DFT results

LDA + Kubo-Greenwood on PBEsol geometries run on structurally amorphous Co35Ta65, melt-quenched, begun with parallel moments, atoms at rest (remark: the same calculation in PBEsol missed its lab check on glasses; a learned potential made the glass) finished: residual resistivity of one spin channel alone, spin parallel to the starting moments = 260 μΩ cm, single-channel residual resistivity for spin opposite to the starting moments = 260 μΩ cm
LDA + Kubo-Greenwood on PBEsol geometries run on structurally amorphous Ni60Al15O25, melt-quenched, begun with parallel moments, atoms at rest (remark: the same calculation in PBEsol missed its lab check on glasses; its elements have begun to separate, so it may depend on the cell's size; a learned potential made the glass) finished: residual resistivity of one spin channel alone, spin parallel to the starting moments = 620 μΩ cm, single-channel residual resistivity for spin opposite to the starting moments = 300 μΩ cm
PBEsol + Kubo-Greenwood run on Co (space group P63/mmc), randomly placed interstitial O atoms, 3.1 per 100 lattice sites, begun with parallel moments, atoms at rest, averaged over directions (remark: not checked against measurements; functionals differ widely on it) finished: residual electrical resistivity of the up-spin subband alone (initial moments taken as spin up) = 95 μΩ cm, residual resistivity ρ_↓ of the spin channel antiparallel to the initial magnetic moments = 62 μΩ cm
PBEsol + Kubo-Greenwood run on cubic osmium monosilicide (space group No. 221), random distribution of Os on the Si sublattice, 6.1 per 100 lattice sites, or 12% of the Si sites, begun with parallel moments, atoms at rest, averaged over directions (remark: spin-orbit coupling, which is left out, would probably raise it; relaxed without spin) finished: residual electrical resistivity of the up-spin subband alone (initial moments taken as spin up) = 310 μΩ cm, residual resistivity ρ_↓ of the spin channel antiparallel to the initial magnetic moments = 310 μΩ cm